With r2SCAN, we obtain for O at the Σ11 (332)[1-10] STGB in bcc Mo (solute on the Mo site 0.8 Å away from the interface plane, boundary area of 0.93 nm² per solute atom) (remark: this method missed its lab check; the solute relaxes over 1 Å off that site) an impurity segregation energy, bulk Mo interstitial site as zero (negative = exothermic segregation) of -1.27 eV.